First-principles data

compound, case, functional, remark, core-level Hf 4f7/2 binding-energy shift (relative to the substrate's own line) [eV]
"HfO2 (amorphous, 6.7 surface OH per nm²)", "surface Hf atom (bonded to 6 O, and to Cl of the adsorbate; 1.4 Å below the adsorbate-free surface's top heavy atom) beside intact adsorbed SiMeCl3, adsorption density 0.84 nm⁻²", PBEsol ΔSCF on r²SCAN+rVV10 geometries, "its lab check passed, but had no case like this; one small patch, and a learned potential made the glass; at best metastable, as a reacted form is lower; a bond of the surface opens; less sure for a transition metal in a compound", 0.65